First-principles data

In₃Rh₂Sc₃ (P6̄2m, hexagonal), (101̄0) slab, 12.8 Å thick film by r²SCAN+SOC → surface energy 1.56 J/m^2
Ni₇Mo₆ (R3̄m, rhombohedral), (101̄1) slab, 4.0 Å thick film by HSEsol (remark: doubtful: it includes the strain energy of another functional's geometry) → surface energy 2.91 J/m^2
Zn₂Hg₂CdSe₅ (Imm2, orthorhombic), (100) slab, 6.2 Å thick film by vdW-DF2 (remark: doubtful: it includes the strain energy of another functional's geometry) → surface energy 0.41 J/m^2
TlSr (Pm3̄m, cubic), (110) slab, 11.4 Å thick film by r²SCAN+D3(BJ) → surface energy 0.67 J/m^2